Calculated properties

Y6NiZn5 (space group Cmmm) | r²SCAN | formation energy -0.37 eV/atom
monoclinic NH2TeF5 (space group P21) | r²SCAN+rVV10 | hole mass (at 14° from a) 5.5 m_e | hole mass (along b) 7.5 m_e | hole mass (at 14° from the normal to the ab plane) 7.6 m_e
cubic magnesium zinc indium fluoride (MgZnIn2F6) (space group Fm-3m) | r²SCAN | volume 13.7 Å³/atom
tetragonal V2Mn4GeSi (space group P4/mmm) | r²SCAN | magnetic moment 1.22 μB/atom
orthorhombic sodium mercury rhenium oxide (NaHgReO4) (space group Cmcm) | r²SCAN+rVV10 | hole mass (along c) 1.7 m_e | hole mass (along a) 2.7 m_e | hole mass (along b) 15 m_e
orthorhombic calcium bismuth oxide (Ca4Bi6O13) (space group Amm2) | r²SCAN | field gradient Vzz (Ca) 1.85 ×10²¹ V/m² | field gradient's asymmetry (Ca) 0.15 | quadrupole coupling size (Ca) 1.82 MHz | highest NQR line (Ca) 0.390 MHz
tetragonal potassium barium yttrium fluoride (K2BaYF8) (space group I-4m2) | HSE | calculated band gap 0.32 eV
orthorhombic rubidium copper cadmium selenide (RbCuCdSe2) (space group Cmme) | r²SCAN+rVV10 | distance to the next valence band 0.16 eV
orthorhombic yttrium zinc telluride (Y3ZnTe2) (space group Immm) | r²SCAN+rVV10 | elastic constant (C11) 105 GPa | elastic constant (C12) 13.7 GPa | elastic constant (C13) 65.5 GPa | elastic constant (C22) 165 GPa | elastic constant (C23) 17.7 GPa | elastic constant (C33) 105 GPa
hexagonal Ba3Sr3Sb2P4 (space group P-62m) | r²SCAN+rVV10 | electron effective mass 0.25 m_e
tetragonal intermetallic YCuGa6 (space group P4/mmm) | r²SCAN | mean Bader basin volume (Y) 17.4 Å³ | mean Bader basin volume (Cu) 14.5 Å³ | mean Bader basin volume (Ga) 18.5 Å³
hexagonal potassium molybdenum bromide (K3Mo2Br9) (space group P63/m) | r²SCAN+U+rVV10 | electron density of states mass 2.6 m_e | effective density of conduction states at 300 K 1e+20 per cm³ | distance to the next conduction band of its spin 0.00 eV | hole mass 5.5 m_e | hole density of states mass 7.0 m_e | effective density of valence states at 300 K 4.6e+20 per cm³
Mn2SnF8 (space group C2/m) | HSE | calculated band gap 3.99 eV
Sr4Fe3RuO12 (space group P4/mmm) | r²SCAN+U | site moments (Ru) -1.36 μB
orthorhombic cesium thallium iodide (Cs2TlI3) (space group Immm) | r²SCAN shifted to the HSE06 gap+SOC | refractive index at 589 nm (along a) 2.00 | refractive index at 589 nm (along b) 2.00 | refractive index at 589 nm (along c) 1.97
HfCoCuIn (space group F-43m) | r²SCAN | states at the Fermi level per eV per atom of its element (Hf 5d) 0.49 | states at the Fermi level per eV per atom of its element (Co 3d) 0.40 | states at the Fermi level per eV per atom of its element (Cu 3d) 0.12 | states at the Fermi level per eV per atom of its element (In 5s) 0.009 | states at the Fermi level per eV per atom of its element (In 5p) 0.12